Calculated properties

At the HSE06 fit to orders level, double perovskite NiMnSc2O6 (transition: Curie) shows a Curie temperature T_C in the mean-field approximation (energy-mapping method, HSE06) of 24 K, a Curie–Weiss temperature Θ_CW from a spin-model fit to HSE06 energies of magnetic orders of 23 K, a magnon bandwidth W from a fit to HSE06 energies of magnetic configurations of 11 meV and a spin-wave stiffness constant from a fit to HSE06 energies of magnetic configurations of 3 meV Å².

At the r2SCAN level, the (111) surface of Mo6ZnSi [Pm-3] shows an electron work function of 4.01 eV.

According to HSE06, NiInO3 [Pnma, no. 62] has a formation energy of -1.27 eV atom⁻¹.

According to r2SCAN, KCu2S3 [Cmcm, no. 63] has a mass density of 3.48 g/cm^3, an energy above the convex hull of competing phases of 29 meV/atom, a cohesion energy of 3.48 eV atom⁻¹ and a density of states at the Fermi level of 0.35 per eV per atom.

According to r2SCAN+U with independent particles and HSE06's gap, Mg3FeO4 [C2/m, no. 12] (gap: HSE06, wavelength: 589, thickness: 500) has a spread in the absorption edge across light polarizations of 0.06 eV, an α at λ = 589 nm of 0.00 per μm, a photovoltaic efficiency limit for an absorber thickness of 500 nm of 1.3 %, an ε_∞ (IPA) of 3.31 and an Abbe number of 38.1.

According to r2SCAN, SrNi4Sn2 [I4/mcm, no. 140] has a bulk modulus B_0 of 111 GPa.

At the r2SCAN+rVV10 level, Sr2IrO5 [Pna2_1, no. 33] shows a rigidity modulus of 54 GPa and an elastic modulus (E) of 138 GPa.

According to PBEsol+DMFT at 600 K with a fixed double counting, paramagnetic, Ti3CS [Cmcm, no. 63] has a DMFT spectral gap in the paramagnetic state of 0.0 eV, an effective mass enhancement from dynamical mean-field theory of 1.16, a γ_DMFT per f.u. of 6.5 mJ/(mol K²), a maximum instantaneous local moment along a single axis (DMFT) of 1.61 μB and a largest persistent on-site moment along one axis in the paramagnetic DMFT solution of 0.09 μB.

At the r2SCAN+U level, Fe10O11 [P-1] shows a rigidity modulus of 65 GPa and an elastic modulus (E) of 172 GPa.

At the r2SCAN+DMFT at 600 K with U = 8 eV level, Cu3Ni4ZrO12 [Im-3, no. 204] (u: 8.0, double counting: following, bands: r2scan, kelvin: 600) shows a proportion of states on the magnetic ions at the poorer edge of the DMFT band gap, defined as 0 if the gap is absent or set by a broad band of 0.00 %.

According to r2SCAN, γ′-TaCo3 has a first-stage gravimetric S uptake capacity of 14.3 %.

At the r2SCAN level, Sr2Mg3H10 [C2/m, no. 12] shows an average volume per atom of 11.4 Å^3/atom.

According to r2SCAN, HfTa2B2 [P4/mbm, no. 127] has a mass density of 14.28 g/cm^3, an energy above the convex hull of competing phases of 130 meV/atom, a cohesion energy of 7.51 eV atom⁻¹ and a density of states at the Fermi level of 0.47 per eV per atom.

At the r2SCAN level, NdMg2FeO6 [Pc, no. 7] shows a mass density of 5.44 g/cm^3 and an energy above the convex hull of competing phases of 36 meV/atom.

According to r2SCAN, Ca2ZnN [Cmcm, no. 63] has a rigidity modulus of 15 GPa and an elastic modulus (E) of 40 GPa.

According to r2SCAN, Co13Ir2 [P-1] has an average volume per atom of 11.5 Å^3/atom.

At the r2SCAN level, a (213)-oriented surface of chalcopyrite-type CuPN2 (remark: may be polar) shows a surface energy γ of 1.61 J m-2.

At the r2SCAN level, a (110)-oriented surface of MoPd8 [I4/mmm, no. 139] shows a surface energy γ of 1.60 J m-2.

At the r2SCAN+rVV10 level, a (11-20)-oriented surface of wurtzite CdS [P6_3mc, no. 186] shows a surface energy γ of 0.55 J m-2.

According to r2SCAN+rVV10, SnF4 [I4/mmm, no. 139] has a formation energy of -2.67 eV atom⁻¹. In the lab, it shows a formation enthalpy of -1188 kJ/mol (298.15 K).

According to HSE06, KCaAsO4 [Cmcm, no. 63] has a computed band-gap energy of 5.76 eV.

At the AMSET (on r2SCAN's bands) level, RuSi4P4 [P1, no. 1] shows a μ_n in the cell of 401.4 cm²/(V s) and a hole mobility (μ_h) of the cell's absorber of 93.5 cm²/(V s).

According to r2SCAN, Cu4SnS4 [Pnma] has a formation energy of -0.33 eV atom⁻¹. Experiment gives Cu4SnS4 (Pnma) a formation enthalpy of -327.7 kJ/mol (298 K, EMF).

At the r2SCAN level, a (001)-oriented surface of ZnGeAsP [I2_12_12_1, no. 24] (remark: may be polar) shows a surface energy γ of 1.00 J m-2.

According to derived from VASP (r2SCAN) and from the RPA on formation and cohesion (on r2SCAN's orbitals), CaNiIn5 [P4/mmm] has an unsigned error in the DFT E_form relative to RPA of 0.084 eV atom⁻¹.

At the derived from the RPA on formation and cohesion (on r2SCAN's orbitals) level, Ba2CaWO6 [I4/m, no. 87] shows a formation energy per oxygen atom in the random phase approximation of -5.07 eV.

According to r2SCAN, SrAu3Ge [P4/nmm, no. 129] has a formation energy of -0.56 eV atom⁻¹.

At the r2SCAN level, Gd3AlO6 [Cmc21] shows a mass density of 7.24 g/cm^3, an energy above the convex hull of competing phases of 12 meV/atom and a cohesion energy of 6.91 eV atom⁻¹.

According to r2SCAN, Sc3In5 [Cmmm, no. 65] has a max. atomic moment of 0.26 μB, a saturation magnetisation μ_0M_s of 0.00 T, an absolute value of the spin polarization at E_F of 0.00 % and a ferromagnetic stabilization energy relative to the lowest competing magnetic order of -8 meV per magnetic atom.

At the HSE06 level, Ba2AgO3 [Immm, no. 71] shows an average volume per atom of 18.1 Å^3/atom.

According to r2SCAN, a (40-1)-oriented surface of Th3Pd2Ge4 [C2/m, no. 12] has an electron work function of 3.69 eV.

At the r2SCAN level, FeNiSb4 [P2_1, no. 4] (NSP calculation) shows a computed band-gap energy of 0.00 eV.